DFT results

Calculations on the gas-phase reaction TaCl4(iPr-amd) → TaCl4 + iPr-amd (iPr-amd: N,N'-diisopropylacetamidinato) with PBE0-D3(BJ) yield a shortest Ta-N distance to the leaving ligand in the reactant of 2.115 Å, a longest Ta-N distance to the leaving ligand in the reactant of 2.136 Å, a total Wiberg-Mayer bond order to the leaving ligand of 1.24, a Bader charge on the leaving ligand in the reactant of -0.39 e and an electronic dissociation energy to unrelaxed fragments of 541 kJ/mol.